DFT results

trigonal ScAlN2 in P3m1, no. 156 (-3.6% uniaxial strain parallel to [11-20]) was studied in DFT (PBEsol), where its avg. transverse strain ε_T equals 1.290 %.

Within r2SCAN meta-GGA, Hf4Ti3N7 in R-3m (+4.5% uniaxial strain along [0001]) is found to have an avg. transverse strain ε_T of -1.206 %.

trigonal Ta2CrV2N5 in P3m1, no. 156 (+0.5% uniaxial strain parallel to [0001]) was studied in DFT (PBEsol), where its avg. transverse strain ε_T equals -0.092 %.

trigonal Mg4H2O5 in P-3m1, no. 164 (+0.5% uniaxial strain parallel to [1-100]) was studied in PBE+D3(BJ), where its avg. transverse strain ε_T equals -0.095 %.